Computed values

HISS predicts that Hg on Hf's site in monoclinic HfO2 (P21/c) (net spin 0 μB at charge +2 and 1 μB at charge +1) (remark: such values missed their lab check) has a reorganization energy in charge state +2, from the optimized geometry of charge state +1 of 1.22 eV, a S_HR in charge state +2, from the geometry of charge state +1 of 36, a ħω_eff, charge state q = +2, along the +2/+1 configuration coordinate of 29 meV, a reorganization energy in charge state +1, from the optimized geometry of charge state +2 of 1.36 eV, a S_HR in charge state +1, from the geometry of charge state +2 of 44 and a ħω_eff, charge state q = +1, along the +2/+1 configuration coordinate of 27 meV.